First-principles data

Hg₃SbF₆ (P3̄m1) was studied in r²SCAN+rVV10, where its net magnetic moment μ equals 0.0 μ_B/atom. Within r²SCAN+rVV10, RbInZrBr6 (R3) is found to have a net magnetic moment μ of 0.0 μ_B/atom. KNa2B3O6 (P-1) was studied in r2SCAN, where its net magnetic moment μ equals 0.0 μ_B/atom. Within r²SCAN+rVV10, Sr₂PtAgP₂ (Pmma) is found to have a net magnetic moment μ of 0.0 μ_B/atom. Th₂Pd₂Bi (P4/mbm) was studied in r²SCAN+rVV10, where its net magnetic moment μ equals 0.0 μ_B/atom. InOF (Fddd) was studied in r²SCAN+rVV10, where its net magnetic moment μ equals 0.0 μ_B/atom. Sr2GeC3H2 (R-3m) was studied in r2SCAN, where its net magnetic moment μ equals 0.0 μ_B/atom. Within PBE, Th2Ag (I4/mcm) is found to have a net magnetic moment μ of 0.0 μ_B/atom. Within HSE06, LiCu₃S₂ (R3m) is found to have a net magnetic moment μ of 0.0 μ_B/atom. Within r2SCAN, KHfF₅ (Cmcm) is found to have a net magnetic moment μ of 0.0 μ_B/atom. Within HSE06+D3, Bi3TeBr7 (P3m1) is found to have a net magnetic moment μ of 0.0 μ_B/atom. Within r2SCAN, Zr6MoBi2 (P-62m) is found to have a net magnetic moment μ of 0.0 μ_B/atom. ThBi (Fm3̄m) was studied in r2SCAN, where its net magnetic moment μ equals 0.0 μ_B/atom. Within r2SCAN, MgBe₁₃ (Fm3̄c) is found to have a net magnetic moment μ of 0.0 μ_B/atom. RbKTeSe₂ (Cm) was studied in r2SCAN, where its net magnetic moment μ equals 0.0 μ_B/atom. CuSbSe₂ (Pnma) was studied in HSE06+D3, where its net magnetic moment μ equals 0.0 μ_B/atom. Within r2SCAN, NbBeB (Pmma) is found to have a net magnetic moment μ of 0.0 μ_B/atom. CaAcN₂H (R3m) was studied in r²SCAN+rVV10, where its net magnetic moment μ equals 0.0 μ_B/atom. Within r2SCAN, CaLa3N (Pm-3m) is found to have a net magnetic moment μ of 0.0 μ_B/atom. Within r2SCAN, LaWRe (Imma) is found to have a net magnetic moment μ of 0.0 μ_B/atom. Within r²SCAN+D4, Lu₂BiSbO₆ (R3) is found to have a net magnetic moment μ of 0.0 μ_B/atom. Within r²SCAN+D3, CsBa₂AsH₂ (P3̄m1) is found to have a net magnetic moment μ of 0.0 μ_B/atom. TlLaSe₂ (R3̄m) was studied in r²SCAN+rVV10, where its net magnetic moment μ equals 0.0 μ_B/atom. PaOS (P4/nmm) was studied in r2SCAN, where its net magnetic moment μ equals 0.0 μ_B/atom. SrGa₂Sn₄ (Pm) was studied in HSE06, where its net magnetic moment μ equals 0.0 μ_B/atom. LaPdHg (P6̄2m) was studied in r2SCAN, where its net magnetic moment μ equals 0.0 μ_B/atom. NbC₂O₄ (Amm2) was studied in r²SCAN+rVV10, where its net magnetic moment μ equals 0.0 μ_B/atom. CaY2C6 (C2/m) was studied in r2SCAN, where its net magnetic moment μ equals 0.0 μ_B/atom. OsO2 (P42/mnm) was studied in r2SCAN, where its net magnetic moment μ equals 0.0 μ_B/atom. K₂MgTa₂O₇ (R3̄m) was studied in r2SCAN, where its net magnetic moment μ equals 0.0 μ_B/atom. alpha-SnSe was studied in r²SCAN+rVV10, where its net magnetic moment μ equals 0.0 μ_B/atom. Ti₂W₄Tc (Amm2) was studied in r2SCAN, where its net magnetic moment μ equals 0.0 μ_B/atom.